DFT results

## α-cristobalite SiO₂(101) slab bearing 4.9 single silanols (≡Si-OH) per square nanometer of surface, band of the bend of OH bonded to Si (the lower in wavenumber of 2 such; one mode per cell) at the reacting site after the step O-Ru(C5H5)* + H2O + H2O → O-Ru(OH)* + CpH + H2O (earlier: RuCp2 binds at O-H and loses Cp as CpH), 1.6 nm² cell
rev-vdW-DF2 results
remark: not checked against measurements; the product may have lower forms
out-of-plane IR intensity per cell: 13 km/mol